zinc blende InSb, (110) facet, film thickness 7.0 Å; DFT (r2SCAN); mean distance to the nearest neighbour 2.833 Å; distance between the film's outermost nuclei 5.173 Å; shortest distance between two atoms 2.820 Å
rutile TiO2 [P42/mnm], (100) surface, 13.9 Å film; DFT-PBE; mean distance to the nearest neighbour 1.879 Å; distance between the film's outermost nuclei 13.60 Å; shortest distance between two atoms 1.841 Å
Fe₂S₃ [R-3c, no. 167], (0001) facet, film thickness 9.3 Å; DFT-PBE (remark: doubtful); mean distance to the nearest neighbour 2.170 Å; distance between the film's outermost nuclei 8.495 Å; shortest distance between two atoms 2.079 Å
Co₃Ti, film, in (111) orientation,, about 8 Å thick, with aluminum in place of the outermost cobalt; DFT-PBEsol; mean distance to the nearest neighbour 2.397 Å; height between the outermost atoms 6.720 Å; distance from a replaced site to the nearest atom of the rest of the film 2.560 Å
vacancy-ordered double perovskite Cs2SnBr6 [Fm-3m], (111) surface, 6.2 Å film; DFT (r2SCAN); mean distance to the nearest neighbour 2.879 Å; distance between the film's outermost nuclei 3.036 Å; shortest distance between two atoms 2.633 Å
Hg₂Ca₃ [P4/mbm, no. 127], (100) facet, film thickness 12.6 Å; DFT-PBEsol; mean distance to the nearest neighbour 3.122 Å; distance between the film's outermost nuclei 10.79 Å; shortest distance between two atoms 3.050 Å
InCuO₂ [P3m1, no. 156], (11-20) facet, film thickness 5.2 Å; DFT-PBE; mean distance to the nearest neighbour 1.991 Å; distance between the film's outermost nuclei 3.703 Å; shortest distance between two atoms 1.894 Å
HgMgO₂ [P3m1, no. 156], (11-20) facet, film thickness 5.1 Å; DFT-PBEsol; mean distance to the nearest neighbour 1.954 Å; distance between the film's outermost nuclei 3.631 Å; shortest distance between two atoms 1.876 Å
TiSSe [P6₃mc, no. 186], freestanding sheet, 4L; PBE+D3(BJ); mean distance to the nearest neighbour 2.468 Å; height between the outermost atoms 21.34 Å; mean spacing of the layers 6.072 Å
AlGaNAs [P3m1, no. 156], (11-20) facet, film thickness 5.4 Å; DFT-PBE; mean distance to the nearest neighbour 2.015 Å; distance between the film's outermost nuclei 4.578 Å; shortest distance between two atoms 1.815 Å
SnPbSe₂ [R-3m, no. 166], (11-20) facet, film thickness 13.0 Å; DFT (r2SCAN); mean distance to the nearest neighbour 2.800 Å; distance between the film's outermost nuclei 11.09 Å; shortest distance between two atoms 2.756 Å
MnNbP [Pnma, no. 62], (010) facet, film thickness 3.6 Å; DFT-PBEsol; mean distance to the nearest neighbour 2.378 Å; distance between the film's outermost nuclei 2.308 Å; shortest distance between two atoms 2.344 Å